| crystal | space group | system | functional | best-axis power factor S²σ at optimal electron doping at 600 K for a relaxation time of 10 fs [μW/(cm K²)] | hole transport effective mass at 600 K and a carrier density of 10²¹ cm⁻³ [m_e] | complexity factor Nv*K* for p-type doping of 10²¹ carriers/cm³ at 600 K | maximum p-type power factor along the best axis at 600 K (τ = 10 fs) [μW/(cm K²)] |
|---|---|---|---|---|---|---|---|
| CuCl | No. 164 | temperature: 600, doping: 21 | r²SCAN | 7.8 | 15.33 | 0.6 | 20.1 |